* zinc blende AlP, -4.5% axial strain along [110] at fixed cross-section: LDA calculated lowest direct band-gap energy E_dir 3.019 eV; vs measured: unstrained AlP (F-43m): smallest direct gap = 3.62 eV
* Cs2Ge2Cl3Br3 [P-4m2]: PBEsol+D3 calculated lowest direct band-gap energy E_dir 0.413 eV